Relaxed structures from a DFT study of an As vacancy near the interface of Al2O3 on As-terminated GaAs(001)

They can include metastable forms and reference structures, such as a clean host or a free molecule. Learned potentials proposed many of the starting structures, and made any amorphous part.

A periodic cell (Al112As111Ga96H8O156, charge -3), relaxed in HSE06:
483
Lattice="11.3358 11.3358 0 -11.3358 11.3358 0 -0.0883 -0.3394 31.3893" pbc="T T T"
As -1.705 3.503 0.056
As -1.699 14.836 0.053
As 1.12 6.546 0.26
As -3.81 7.348 0.317
As -7.712 14.896 0.271
As 3.622 14.899 0.267
As 1.133 17.893 0.261
As -3.803 18.685 0.312
As -10.476 11.76 0.383
As 0.864 11.764 0.38
H 0.048 5.493 0.504
H 0.06 16.837 0.489
As -1.016 10.05 0.557
As -1.02 21.381 0.557
As -6.485 10.176 0.741
As 4.855 10.176 0.738
As -4.78 11.949 0.915
As 6.558 11.95 0.915
Ga -2.766 5.32 1.417
Ga -2.757 16.655 1.413
Ga -0.176 2.564 1.656
Ga 2.707 5.311 1.705
Ga -0.173 13.902 1.656
Ga 2.708 16.648 1.707
Ga 0.04 8.094 1.812
Ga -5.961 14.047 1.76
Ga 5.37 14.045 1.758
Ga 0.041 19.428 1.815
Ga -5.449 8.205 1.895
Ga 5.891 8.204 1.891
Ga -8.589 11.049 1.895
Ga 2.749 11.049 1.891
Ga -2.766 10.974 2.083
Ga 8.569 10.97 2.084
As -4.269 15.344 3.013
As 7.06 15.342 3.015
As -1.499 6.72 3.133
As 4.23 6.774 3.069
As -1.496 18.05 3.134
As 4.228 18.111 3.073
As 1.324 3.893 3.175
As 1.323 15.231 3.174
As 1.434 9.517 3.26
As -7.216 12.537 3.291
As -1.409 12.531 3.31
As 4.115 12.536 3.29
As 9.928 12.527 3.311
As 1.434 20.851 3.263
As -4.198 9.574 3.462
As 7.138 9.569 3.463
Ga -5.688 16.7 4.534
Ga 5.64 16.697 4.535
Ga -0.07 5.336 4.591
Ga 2.862 8.111 4.649
Ga -2.934 13.95 4.61
Ga 8.396 13.942 4.606
Ga -0.07 16.668 4.598
Ga -2.789 8.088 4.747
Ga -0.005 11.008 4.661
Ga -5.734 11.078 4.688
Ga 5.596 11.072 4.683
Ga -8.623 13.912 4.718
Ga 2.704 13.911 4.716
Ga -2.789 19.415 4.747
Ga 2.86 19.445 4.656
Ga -0.005 22.337 4.665
As 1.385 6.725 6.031
As -7.111 15.323 6.032
As 4.209 15.326 6.032
As 1.382 18.062 6.038
As -1.492 3.965 6.053
As -4.311 6.723 6.072
As -7.126 9.603 6.067
As -1.41 9.596 6.092
As 4.205 9.6 6.067
As -9.967 12.426 6.108
As 1.355 12.435 6.113
As -4.295 12.5 6.061
As 7.036 12.489 6.056
As -1.494 15.305 6.065
As -4.311 18.057 6.077
As -1.406 20.917 6.092
Ga -0.078 2.52 7.488
Ga -2.895 5.339 7.523
Ga 2.807 5.362 7.503
Ga -5.699 8.195 7.492
Ga 0.002 8.166 7.489
Ga 5.636 8.195 7.497
Ga -8.535 11.013 7.531
Ga 2.79 11.015 7.519
Ga 8.463 11.024 7.477
Ga -2.857 11.057 7.489
Ga -5.707 13.911 7.499
Ga -0.082 13.868 7.511
Ga 5.603 13.894 7.477
Ga -2.885 16.689 7.543
Ga 2.789 16.695 7.517
Ga 0 19.493 7.509
As 1.378 3.921 8.894
As -1.444 6.764 8.897
As 4.21 6.792 8.917
As -4.27 9.618 8.892
As 1.368 9.591 8.921
As 7.056 9.607 8.906
As 9.867 12.439 8.908
As -7.103 12.463 8.903
As 4.211 12.462 8.898
As 1.345 15.286 8.924
As 7.019 15.268 8.927
As -1.453 18.118 8.923
As 4.204 18.137 8.916
As 1.388 20.916 8.926
As -1.49 12.485 8.957
As -4.301 15.289 8.956
Ga -0.048 5.323 10.335
Ga -2.861 8.181 10.325
Ga -0.061 11.018 10.336
Ga 5.638 11.048 10.328
Ga -5.655 11.07 10.334
Ga 8.431 13.835 10.346
Ga 2.776 13.862 10.338
Ga 5.611 16.711 10.34
Ga -0.064 22.317 10.337
Ga 2.783 8.191 10.357
Ga -8.53 13.862 10.354
Ga -2.855 13.953 10.448
Ga -0.081 16.688 10.402
Ga -5.68 16.758 10.38
Ga -2.877 19.52 10.383
Ga 2.785 19.521 10.393
As 4.19 9.646 11.716
As -7.087 9.655 11.717
As -9.943 12.392 11.712
As 1.339 12.449 11.737
As -7.103 15.312 11.749
As 4.185 15.314 11.749
As -1.497 3.932 11.751
As 1.378 6.722 11.752
As -4.261 6.753 11.755
As -1.489 9.6 11.763
As 7.067 12.416 11.784
As -4.258 12.465 11.807
As -4.268 18.119 11.83
As 1.342 18.119 11.796
As -1.473 20.945 11.777
As -1.582 15.473 11.911
Ga -0.11 2.412 13.091
Ga -0.09 8.114 13.133
Ga -5.667 8.236 13.109
Ga 5.684 8.329 13.146
Ga -0.13 13.908 13.079
Ga 5.653 13.91 13.123
Ga 2.812 5.341 13.23
Ga -8.451 11.08 13.194
Ga 2.8 11.059 13.158
Ga -5.624 13.982 13.202
Ga 2.732 16.674 13.227
Ga -2.898 5.323 13.263
Ga 8.394 10.923 13.291
Ga -2.857 11.029 13.263
Ga -0.143 19.471 13.267
Ga -2.863 17.073 13.722
As 1.457 20.901 14.438
As 1.346 3.771 14.464
As 1.359 9.528 14.476
As 4.232 12.543 14.523
As 4.29 18.144 14.522
As 4.314 6.809 14.553
As -4.319 9.57 14.646
As 9.938 12.342 14.602
As -1.407 12.481 14.594
As -7.074 12.597 14.558
As 1.277 15.197 14.577
As -1.45 6.74 14.675
As 7.132 9.416 14.749
As 7.047 15.2 14.702
As -4.327 15.287 14.801
Ga -1.27 18.52 15.237
Ga 5.675 11.048 15.82
Ga -0.125 5.048 15.916
Ga 2.821 8.184 15.905
Ga 0.093 11.009 15.925
Ga 2.785 19.479 15.926
Ga -5.716 11.139 15.954
Ga 2.784 13.866 16.024
Ga 5.507 16.636 16.021
Ga 0.044 22.143 15.992
Ga -2.807 8.243 16.131
Ga 8.56 13.726 16.099
Ga -8.595 13.842 16.075
Ga -0.224 16.471 16.13
Ga -2.831 13.808 16.17
Ga -5.851 16.68 16.21
As -1.681 20.689 16.841
As 1.865 6.099 17.032
As 3.679 10.209 17.132
As 1.989 17.319 17.086
As -7.683 10.182 17.172
As -1.793 10.181 17.156
As -9.52 11.888 17.444
As 1.861 11.937 17.424
As -1.216 3.591 17.519
As 3.581 4.383 17.507
As -4.274 6.689 17.508
As 7.063 12.259 17.521
As 3.787 15.652 17.479
As -4.247 18.068 17.485
As -4.31 12.317 17.61
As -1.238 14.845 17.67
H 6.046 13.369 17.806
H -5.413 13.379 17.85
H 1.32 6.355 18.424
H 1.647 17.64 18.532
Al -2.637 5.209 18.58
Al -2.727 16.543 18.595
Al -1.247 21.022 19.201
Al -1.288 9.826 19.404
Al -7.083 10.238 19.491
Al 4.247 10.222 19.466
O -1.597 6.106 19.691
Al 6.404 7.299 19.68
Al -4.924 7.375 19.724
O -1.629 17.427 19.678
O -0.427 8.318 19.958
O -6.246 8.71 20.021
O 5.058 8.698 20.002
O 8.526 10.13 20.002
O 5.305 11.593 20.046
O -0.391 19.595 19.988
O -3.156 4.336 20.149
O -2.907 10.117 20.136
Al 7.346 11.428 20.119
O -6.034 11.594 20.111
O -8.728 10.284 20.201
O 2.582 10.283 20.173
Al -4.055 11.456 20.221
O -3.19 15.688 20.223
O 2.24 7.469 20.251
Al -9.853 11.878 20.312
O -8.603 13.311 20.26
O 2.738 13.316 20.261
O 2.267 18.833 20.267
O 0.078 21.939 20.324
Al 1.204 9.056 20.391
O 0.069 10.634 20.419
Al 1.494 11.891 20.367
O -5.867 14.549 20.436
O 5.484 14.55 20.405
Al 1.208 20.4 20.38
O -6.189 6.235 20.462
O 5.116 6.226 20.502
O 8.276 12.924 20.51
Al 4.454 13.089 20.542
O 0.264 1.939 20.564
O 0.36 4.613 20.616
O -3.075 12.924 20.57
Al -6.897 13.097 20.574
O 0.277 13.278 20.611
O 0.36 15.957 20.619
Al -7.366 7.536 20.712
Al 3.953 7.532 20.704
Al 1.546 17.245 20.747
O 2.836 4.652 20.838
Al 1.557 5.885 20.781
O -3.58 7.735 20.8
O 7.736 7.744 20.772
Al -4.099 14.381 20.818
Al 7.254 14.374 20.773
O 2.843 16.01 20.797
Al 1.534 3.239 20.917
Al -1.445 4.741 20.899
Al -1.736 7.41 20.916
Al 1.538 14.594 20.918
Al -1.461 16.074 20.881
Al -1.748 18.732 20.895
Al 4.587 4.664 21.135
Al 4.593 16.001 21.098
Al -1.344 1.633 21.228
Al -1.344 12.99 21.264
Al -3.445 9.244 21.838
Al 7.886 9.218 21.802
O -1.632 3.241 22.03
O 7.241 10.891 22.017
O -4.127 10.909 22.105
O -1.626 14.586 22.062
O -1.736 20.212 22.138
O -1.588 6.033 22.165
O -1.718 8.888 22.152
O 1.07 9.037 22.167
O -9.575 11.938 22.244
O -1.587 17.369 22.154
O 1.075 20.394 22.159
O 1.786 11.931 22.265
O -6.942 12.998 22.349
O 4.414 13.001 22.32
Al -0.412 21.434 22.306
O -7.538 7.703 22.448
O 3.773 7.708 22.443
Al -0.389 10.117 22.353
O 1.33 6.35 22.506
O -1.181 11.732 22.488
O 10.158 11.721 22.452
O 1.344 17.697 22.485
O -4.329 14.209 22.599
O 7.018 14.222 22.554
O 4.846 15.818 22.826
O 1.464 3.419 22.879
O 1.491 14.762 22.872
O -6.491 15.814 22.857
Al 2.082 7.895 23
O -7.227 10.214 23.034
O 4.132 10.22 23.011
Al -7.961 11.699 22.993
Al 3.41 11.71 23
Al 2.089 19.245 22.977
O -4.638 8.521 23.171
O 6.695 8.527 23.163
Al -6.378 8.8 23.273
Al 4.954 8.791 23.258
Al -2.76 3.04 23.37
Al -5.896 13.924 23.434
Al 5.454 13.939 23.397
Al -2.762 14.38 23.394
Al 1.327 1.768 23.525
Al 1.352 13.115 23.532
Al 1.315 5.033 23.681
Al 7.516 11.534 23.657
Al -3.817 11.554 23.726
Al 1.32 16.381 23.658
Al -1.79 5.91 23.883
Al -1.792 17.248 23.865
O -0.153 21.632 24.148
O -0.127 10.314 24.171
O -2.688 12.872 24.222
O 8.638 12.856 24.171
O -2.836 4.479 24.341
O 6.03 12.237 24.32
O -5.312 12.251 24.364
O -2.831 15.825 24.356
O -2.575 18.697 24.448
O -2.567 7.367 24.455
O -2.67 10.41 24.55
O 8.647 10.405 24.518
Al -1.28 11.732 24.489
Al 10.04 11.717 24.464
O -8.62 12.446 24.475
O 2.749 12.465 24.476
O -0.044 1.767 24.577
Al 4.61 5.028 24.578
O -0.23 5.341 24.64
O 2.764 5.569 24.576
O -0.017 13.113 24.587
Al 4.609 16.363 24.557
O -0.226 16.681 24.619
O 2.768 16.905 24.563
O 2.062 19.783 24.649
O 2.064 8.452 24.663
Al -4.58 7.653 24.808
Al 6.757 7.653 24.797
O -6.387 8.229 24.944
O 4.944 8.221 24.932
O 5.006 14.639 24.927
O -5.04 5.917 24.994
O -6.364 14.634 24.951
O -5.038 17.254 25.005
Al -2.203 8.88 25.309
Al -2.206 20.218 25.287
Al 0.778 20.833 25.346
Al 0.79 9.504 25.371
Al -3.831 4.869 25.801
Al -7.851 8.99 25.774
Al 3.498 8.991 25.777
Al -3.822 16.217 25.815
O 4.26 10.583 25.949
O -7.093 10.582 25.967
Al -5.73 11.685 25.987
Al 5.627 11.686 25.957
O 7.598 8.509 26.242
Al -8.489 11.858 26.157
Al 2.868 11.865 26.155
Al -0.023 1.96 26.343
O -3.738 8.504 26.252
O -0.595 8.745 26.274
Al 2.739 17.352 26.343
O -0.603 20.078 26.261
Al 2.742 6.021 26.353
O -9.433 10.322 26.351
O 1.923 10.333 26.362
Al -0.003 13.304 26.354
Al -0.499 16.426 26.436
O 4.153 16.351 26.45
O 4.159 5.028 26.468
Al -0.502 5.092 26.468
O 10.301 11.843 26.498
O -1.017 11.85 26.502
O -2.341 5.583 26.585
O -2.322 16.926 26.597
Al -6.589 14.713 26.719
Al 4.755 14.708 26.701
O 1.69 1.833 26.817
O -6.883 12.84 26.822
O 4.472 12.841 26.806
O 1.713 13.177 26.816
O 1.147 5.6 26.944
O 3.177 7.672 26.947
O -4.361 11.374 26.927
O 6.985 11.388 26.915
O 6.569 15.168 26.95
O 1.139 16.94 26.936
O 3.174 19.002 26.94
O -0.697 3.439 26.95
O -0.685 14.783 26.95
O -4.766 15.171 26.952
Al -3.599 8.403 27.978
Al 7.743 8.395 27.965
Al -0.204 8.691 28.087
Al -0.204 20.028 28.072
Al 10.331 11.649 28.263
Al -0.995 11.656 28.267
Al -2.499 5.633 28.358
O -7.528 14.49 28.409
O 3.814 14.485 28.4
Al -2.485 16.968 28.371
O -3.888 6.739 28.49
O -3.883 18.069 28.485
Al 1.682 2.327 28.559
O -0.78 5.498 28.634
O -1.909 8.611 28.61
Al -4.393 11.46 28.637
Al 6.947 11.455 28.625
Al 1.705 13.668 28.558
O 1.046 18.951 28.648
O -1.907 19.941 28.603
O 1.047 7.614 28.657
Al 2.967 7.704 28.738
O 0.21 10.344 28.657
Al -6.887 12.73 28.721
Al 4.462 12.727 28.711
Al -4.518 14.903 28.722
Al 6.816 14.902 28.721
O -0.774 16.826 28.68
Al 2.964 19.04 28.731
O 0.205 21.678 28.653
O -0.142 1.763 28.758
O -0.123 13.104 28.751
O -2.849 4.01 28.871
Al 1.058 5.73 28.869
O -2.848 15.344 28.873
Al 1.058 17.068 28.863
O -6.194 11.095 29.002
O 5.149 11.09 28.99
O -5.09 13.258 28.972
O 6.251 13.255 28.97
O 2.919 17.231 29.043
Al -0.786 3.534 29.072
O 1.073 3.886 29.126
O 2.917 5.895 29.056
O 8.806 11.343 29.101
O -2.524 11.353 29.101
O -8.673 12.23 29.069
O 2.677 12.228 29.066
Al -0.767 14.877 29.08
O 1.093 15.225 29.125
O -4.208 9.536 29.206
O 7.126 9.525 29.194
O -6.492 7.796 29.28
O 4.846 7.792 29.282
O -8.401 9.424 29.365
O 2.942 9.423 29.368
O -5.654 16.204 29.392
O 5.68 16.204 29.387
Al 3.921 4.491 29.614
Al -9.586 10.748 29.561
Al 1.76 10.749 29.56
Al 3.918 15.825 29.605
Al -5.219 6.581 29.733
Al 6.124 6.58 29.73
Al -6.594 9.548 29.74
Al 4.752 9.545 29.735
Al -2.525 9.734 29.946
Al 8.807 9.721 29.943
H -4.49 11.78 30.848
H 6.845 11.779 30.848
